Task: estimate the r2SCAN with semicore states result for an O atom (bonded to 2 In and 1 Ga at 1.82 to 2.16 Å) (the higher in coupling of 2 such) in InGaZnO4 quenched into the amorphous state at 3 K ps⁻¹ (pristine, quenched model 2) (remark: such values missed their lab check; a learned potential made the glass).
Answer: NQCC C_Q for ¹⁷O 5.30 MHz

Task: estimate the HSE06 ΔSCF on r2SCAN geometries result for a Si self-interstitial (Si_i) in α-quartz silicon dioxide [P3_221] (charge +2, atom: O with 3 Si at 1.74 to 1.78 Å, 1.8 Å from the defect) (remark: such values missed their lab check).
Answer: ΔEB(O 1s) relative to the perfect crystal 3.63 eV

Q: What does vdW-DF2 give for adsorbed acetic acid on the bare (111) surface of platinum (molecular adsorption, coverage 0.94 nm⁻²) (remark: the same calculation in r2SCAN+rVV10 missed its lab check)?
A: The adsorption energy (negative if bound) is -0.48 eV.

Q: What does transition-state theory on r2SCAN+rVV10 give for bis(tert-butylimido)bis(dimethylamido)molybdenum adsorbed on a full inhibitor layer of ethanol (bound by EtOH + OH* → C2H5O* + H2O; 5.4 per nm²), less one molecule per cell, on amorphous Al2O3 with 7.2 OH per nm² (1.11 nm² cell) (remark: not checked against measurements; crowded by its periodic images; one patch of a glass that a learned potential made; the slab has a lower form; with estimated vibrations)?
A: The activation energy of non-dissociative desorption at 250 °C (Arrhenius) is 0.90 eV, the log10 of the frequency factor for molecular desorption in s⁻¹ at 250 °C is 19.7, the log10(k_des/s⁻¹) for molecular desorption at 150 °C is 9.0, the log10(k_des/s⁻¹) for molecular desorption at 250 °C is 11.1 and the log10(k_des/s⁻¹) for molecular desorption at 350 °C is 12.5.

Task: estimate the rev-vdW-DF2//r2SCAN+rVV10 result for the etch step (*Si)SiF3 → *SiF + SiF2(g) (SiF2 leaving; once the site has reacted with 2 F2) on Si(111) with one F on each top Si atom (1.15 nm² slab cell) (remark: r2SCAN+rVV10 missed its lab check on desorption; an adsorbed atom starts beneath the surface).
Answer: reaction energy including product desorption 1.54 eV and product desorption energy 0.35 eV

Task: estimate the HSE06 (partly with r2SCAN force constants) + T-matrix and Boltzmann transport result for substitutional I on the C site (IC) in 4H-silicon carbide (polytype 4H, site C_h, q = +3, carrier scattering excluded, direction-averaged) (remark: the same calculation in r2SCAN missed its lab check on dopants that give free carriers; the defect's scattering is probably a little low; rough, as it's largely extrapolated to long waves; from a small supercell, whose images affect the defect strongly).
Answer: kL (300 K, defect conc. 1e21 cm⁻³) 45.0 W/mK

Task: estimate the rev-vdW-DF2 result for SiH3SiH2 adsorbed on Ru(0001) precovered with 1.9 acac per nm² (1.59 nm² cell, acac: acetylacetonate) (remark: an adsorbate has partly split; an adsorbed state may be short-lived).
Answer: closest Si(ads)–Ru(surf) contact 2.34 Å, closest H(ads)–Ru(surf) contact 1.69 Å, max. Si-H bond length (adsorbate) 1.83 Å and intramolecular Si–Si bond length of the adsorbed species 2.88 Å

Task: estimate the HSE06 ΔSCF on r2SCAN+rVV10 geometries result for a surface O atom (bonded to 3 Hf; 3.9 Å below the adsorbate-free surface's top heavy atom) beside reacted MoOCl4 (split into Cl3MoO (on O) and Cl (on Hf)) on amorphous HfO2 with 6.7 OH per nm² (coverage 0.84 per nm²) (remark: its lab check passed, but had no case like this; one small patch, and a learned potential made the glass; other products may be lower).
Answer: binding energy Eb of the oxygen 1s level with respect to the vacuum level of the surface without adsorbates (calibrated to one measured line) 534.16 eV and O 1s CLS relative to the substrate component -0.19 eV

Q: What does HSE06 (relaxed in HSE06) give for fluorine substituting for oxygen in amorphous indium gallium zinc oxide (In:Ga:Zn = 5:1:3) (on O site, pre-defect bond distances 2.10 Å to Zn and 2.10/2.12/2.33 Å to In, EC − EF = 0, w.r.t. ½F2 and ½O2) (remark: a learned potential made the glass; not checked against measurements; one site in one model)?
A: The energy of formation for charge state +1 is -1.06 eV.